Computed values

formula & space group & system & method & lowest optical phonon at the zone centre (negative if imaginary) [cm⁻¹] \\
\hline
ordered Sn0.1Ge0.3Si0.6 & #44 & biaxial ε_∥ = +3%, (100) plane & DFT-PBEsol & 54.52 \\